Calculated properties

| Crystal | Space group | Case | Theory | Remark | Initial-state EB(defective) − EB(pristine) for Sr 3d, averaged over 8 atoms 3.5 Å from the defect center [eV] | ΔEB(Ti 2p) w.r.t. perfect bulk (initial-state approx., 1 atom, 4.0 Å from defect center) [eV] | ΔEB(Ti 2p) w.r.t. perfect bulk (initial-state approx., 1 atom, 5.5 Å from defect center) [eV] |
|---|---|---|---|---|---|---|---|
| tetragonal strontium titanate | I4/mcm | Re incorporated on the Ti sublattice (ReTi), charge state +3 | r²SCAN | such values missed their lab check, which had only other elements | 0.04 | -0.01 | 0.07 |